Computed values

Within r²SCAN+rVV10, PtNb$_2$Te$_6$ in C2/m is found to have a lattice constant a of 13.73 Å, a lattice constant b of 3.582 Å, a lattice constant c of 11.27 Å, a density of 7.747 g/cm³, a mean distance to the nearest neighbour of 2.715 Å and a β of the conventional cell of 117.5 °.
The (010) surface of BiAs3Se6 in P21/m (7.7 Å film) was studied in PBEsol, where its surface energy equals 0.31 J/m².
Within r²SCAN+D4, a neutral cadmium vacancy (site 4 of 6) in Cd$_6$ZnS$_4$Se$_3$ in R3m (supercell of 42 atoms) (remark: doubtful: the moment doesn't fit the electron count, so bands are partly filled on this k-mesh) is found to have a computed widest gap near the Fermi level of 1.010 eV and a computed gap between filled and empty levels of 0.000 eV.
Within AM05, In$_2$GaTe$_3$ in C2/m (remark: doubtful: it includes the strain energy of another functional's geometry) is found to have an energy of formation of -0.24 eV per atom.
Cs2CoSe2F in P-3m1 was studied in DD-r²SCANH+SOC, where its computed band gap equals 1.89 eV.
The (11$\bar{2}$0) face of Ho$_2$O$_3$ in P$\bar{3}$m1 (5.4 Å thick layer) was studied in PBEsol (remark: not the ground state), where its mean distance to the nearest neighbour equals 2.168 Å, its distance between the film's outermost nuclei equals 3.837 Å and its shortest distance between two atoms equals 2.080 Å.
Within LDA (VWN), Sr2SeBr2 in R-3m is found to have a mean electron mass of 0.70 electron masses.
The (001) surface of NiSiO3 in C2/c (7.3 Å film) was studied in HSE06 (remark: doubtful: the cells may differ in a second way, such as a distortion that only some of them made, so their differences needn't come from the stated change), where its surface energy equals 1.31 J/m².
Within PET-OMAD-S (machine-learned potential), Nb$_3$WMo$_2$ in Imma is found to have a shear modulus (Hill average) of 58.76 GPa, a Young's modulus (Hill average) of 161.0 GPa, a Poisson's ratio (Hill average) of 0.370, a longitudinal speed of sound in a polycrystal of 5.076 km/s, a transverse speed of sound in a polycrystal of 2.305 km/s and an elastic Debye temperature of 304.7 K.
The (101) face of ZrPd$_5$In$_4$ in P4/mmm (6.5 Å thick layer) was studied in PBEsol, where its density of states within about 0.2 eV of the Fermi level equals 0.652 states/eV per atom.
Within evGW0@r²SCAN, Mg$_3$Al$_2$GeO$_8$ in Cm is found to have a computed widest gap near the Fermi level of 5.717 eV and a computed gap between filled and empty levels of 5.717 eV.
Within PBEsol+DMFT, MnIn$_2$S$_2$Se$_2$ in Cm is found to have a largest lasting moment of a d shell in the paramagnet of 4.349 μB and a largest instantaneous moment of a d shell of 4.409 μB.